First-principles data

[LAK on r2SCAN geometries] amorphous In-Zn oxide (In:Zn = 1:3), O atom (bonded to 2 In and 2 Zn; 3.31 Å from the defect) at an O vacancy holding one H (charge -1; as H on metal; the missing O was bonded to 3 In and 1 Zn; nearest metals Zn at 1.8 Å, In at 1.9 Å, Zn at 2.0 Å, In at 2.8 Å and In at 3.7 Å) (remark: such values missed their lab check; a learned potential made the glass; it may ionize in a larger cell; metals trap two of the electrons, and in HSE06 such forms are almost never as stable as charge +1; includes a lasting rearrangement of the glass): quadrupole coupling C_Q of ¹⁷O = 2.99 MHz
[r2SCAN ΔSCF on r2SCAN+rVV10 geometries] uncovered (110) face of tungsten, I atom (bonded to 3 W of the surface; one of 4 alike) of reacted SiI4 (split into Si (on W) and 4 × I (on W)), θ = 0.88 nm⁻² (remark: its lab check passed, but had no case like this; other products may be lower): core-level I 3d5/2 binding energy (from the Fermi level, calibrated to one measured line) = 620.10 eV
[LAK on r2SCAN geometries] amorphous oxide with a metal composition of In:Ga:Zn = 3:1:1, Ga atom (bonded to 5 O at 1.89 to 2.17 Å), pristine structure from quench run 6 (remark: such values missed their lab check; a learned potential made the glass): quadrupole coupling C_Q of ⁷¹Ga = 15.8 MHz
[HSE06 on r2SCAN geometries] non-crystalline In-Zn oxide of metal composition In:Zn = 1:2, O atom (bonded to 3 In and 1 Zn; to 3 In and 2 Zn without the defect; 2.86 Å from the defect) at an O vacancy holding one H (charge -1; as H on metal; the missing O was bonded to 3 In and 2 Zn; nearest metals In at 1.8 Å, Zn at 2.1 Å, In at 2.3 Å, In at 2.8 Å and Zn at 2.9 Å) (remark: such values missed their lab check; a learned potential made the glass; it may ionize in a larger cell; metals trap two of the electrons, and in HSE06 such forms are almost never as stable as charge +1): quadrupole coupling C_Q of ¹⁷O = 1.87 MHz
[transition-state theory on RPBE with rev-vdW-DF2's prefactor] one Mn adatom on bare c-TaN(100) (distorted) (remark: the same calculation in r2SCAN+rVV10 missed its lab check on barriers; a soft, vacancy-free slab, unlike the real crystal): rate per path of hopping in the easiest direction (25 °C) = 1.9e+07 s⁻¹, rate per path of hopping in the easiest direction (100 °C) = 2e+08 s⁻¹, rate per path of hopping in the easiest direction (250 °C) = 2.8e+09 s⁻¹, rate per path of hopping in the easiest direction (400 °C) = 1.2e+10 s⁻¹
[PBEsol on HSE06 geometries] HfZrO₄ (HZO) [Pc], (V_O + La_Hf) complex, polar orthorhombic phase, Hf and Zr in alternate (001) planes, charge +2, spin 1/2, on the O site with 2 Hf and 1 Zr at a mean 2.11 Å, about C1 symmetry, nucleus: O with 1 Hf at 2.01 Å, 1 Zr at 2.15 Å and 1 La at 2.46 Å, 2.33 Å from the atom with the most spin (remark: the defect's images may have set the spin's place): isotropic ¹⁷O hyperfine coupling a = -24.9 MHz, axial ¹⁷O hyperfine coupling b (A∥ = a + 2b) = -46.6 MHz, quadrupole coupling eQVzz/h of ¹⁷O = -4.53 MHz, net spin on the atom (in its Voronoi cell) = 0.302 electrons
[DFT (r2SCAN)] cubic BeTe (beryllium telluride) [F-43m], (110) cleavage (remark: this method missed its lab check; leaves out plastic flow and lattice trapping): Griffith mode-I fracture toughness (lowest over the crack front's directions) = 0.302 MPa m^0.5, Griffith mode-I fracture toughness (highest over the crack front's directions) = 0.321 MPa m^0.5
[LAK on r2SCAN geometries] amorphous oxide with a metal composition of In:Ga:Zn = 1:4:1, Ga atom (bonded to 5 O; 3.36 Å from the defect) at interstitial H (charge +1; as a hydroxyl; nearest metals Zn at 2.5 Å, Ga at 2.6 Å, In at 2.6 Å, Ga at 2.8 Å and Ga at 2.8 Å) (remark: such values missed their lab check; a learned potential made the glass; includes a lasting rearrangement of the glass): quadrupole coupling C_Q of ⁷¹Ga = 5.5 MHz
[r2SCAN+rVV10] amorphous InGaZnO4 with 6.9 OH per nm², band of the Si-O stretch of O bonded to Ga and Si (one mode per cell) at the reacting site after the step O-H* + Si(OEt)4 → O-Si(OEt)3* + EtOH, 1.2 nm² cell (remark: one small patch, and a learned potential made the glass; the product may have lower forms): mean length of the stretching bonds = 1.601 Å, Cartesian force constant between the bond's two atoms (along the bond) = 30.0 eV/Å², share of the named motion in the band = 78 %
[HISS] an O vacancy with added 2 H near the interface of amorphous Al2O3 on amorphous SiO2, 0.5 Å into the amorphous SiO2 from interface 1 (remark: one site in one model; includes a wider rearrangement of the stack; not checked against measurements): binding energy (positive if bound) relative to 2 free H atoms (Fermi level at mid-gap of amorphous Al2O3) = 5.41 eV
[DFT (r2SCAN)] amorphous oxide with a metal composition of In:Ga:Zn = 1:2:1, O atom (bonded to 1 In and 2 Ga; 3.35 Å from the defect) at an O vacancy (charge 0; the missing O was bonded to 2 Ga and 2 Zn; nearest metals Ga at 1.3 Å, Zn at 1.8 Å, Zn at 2.0 Å, Ga at 2.4 Å and Ga at 3.2 Å) (remark: not checked against measurements; a learned potential made the glass; includes a lasting rearrangement of the glass; with the core hole its sign may differ): initial-state O 1s binding-energy shift (relative to its element's mean in the defect-free film) = -0.12 eV, initial-state O 1s binding-energy shift (relative to the same atom without the defect) = 0.06 eV
[RPBE on rescaled r2SCAN geometries] cubic Al (aluminum) [Fm-3m], Ar–vacancy complex, Ar adjacent to 12 Al, incl. vacancy formation, μ_Ar from Ar(g) (remark: not checked against measurements): solution energy (without zero-point energy) = 5.17 eV, solution energy (with zero-point energy from r2SCAN) = 5.20 eV
[LAK on r2SCAN geometries] non-crystalline Ga-Zn oxide of metal composition Ga:Zn = 2:1, Ga atom (bonded to 4 O at 1.81 to 1.87 Å) (the 3rd highest in coupling of 3 such), pristine structure from quench run 5 (remark: such values missed their lab check; a learned potential made the glass): quadrupole coupling C_Q of ⁷¹Ga = -13.4 MHz
[HSE06 on r2SCAN+rVV10 geometries] polar orthorhombic HfO₂ (space group Pca2_1) with 6.25% of the cations replaced by La and 6.25% by Nb, 0% biaxially strained (001) film, disorder represented by a single Hf₂₈La₂Nb₂O₆₄ SQS, concerted polarization flip, polar and spacer layers exchanging roles (remark: not checked against measurements): switching barrier = 49.5 meV per formula unit
[LDA on r2SCAN+rVV10 geometries] wurtzite Al₀.₆₇Sc₀.₃₃N(0001) film sandwiched between two Mo(110) electrodes under short-circuit boundary conditions, 8 cation planes thick, ordered alloy with zigzag chains of the rarer cation, bcc Mo strained to fit the film, abrupt single-domain model, with Ta in place of the metal of the electrode's first plane at its top interface, at the top electrode (remark: the same calculation in r2SCAN+rVV10 missed its lab check; includes any change in the interface's bonding): change in the electron barrier on polarization switching (pointing away from the electrode minus toward it) = -0.59 eV
[RPBE//rev-vdW-DF2] Rh(Me-amd)(CO)2 adsorbed on Rh(111) precovered with 5.1 C2H5 per nm², 1.57 nm² cell, Me-amd: N,N'-dimethylacetamidinate (remark: the same calculation in rev-vdW-DF2 missed its lab check on clean surfaces; a ligand is bound by another atom than usual): adsorption energy (negative if bound) = 1.78 eV, change in adsorption energy from the clean surface (positive if weaker) = 2.75 eV